DFT results

Crystal  Case  Theory  Remark  E_B(Rh 3d5/2) (E_F = 0, calibrated to one experimental line) [eV]  Rh 3d5/2 core-level shift with respect to the substrate line [eV]  Rh 3d5/2 CLS in the initial-state approximation, relative to the substrate peak [eV]  Rh 3d5/2 XPS shift due to final-state effects, measured from the substrate's own peak [eV]
adsorbate-free Rh(111)  surface Rh atom (bonded to 9 Rh, and to C of the adsorbate; 0.1 Å above the adsorbate-free surface's top heavy atom; one of 3 alike) beside intact adsorbed CF, adsorbed at a surface density of 1.01 × 10¹⁴ per cm²  r2SCAN ΔSCF on r2SCAN+rVV10 geometries  its lab check passed, but had no case like this  307.08  -0.14  -0.33  0.19